Simulation summary

Sr3Bi2Se6 [R-3m], Ge_Bi center, 1 in 6
functional: PET-OMat-S+D3(BJ) (machine-learned potential)
substitution energy E_sub: 0.83 eV

SnGeO4 [Cmmm], Se substituting for O (next to 2 Ge and 1 Sn), 1 in 16
functional: r²SCAN
substitution energy E_sub: 5.34 eV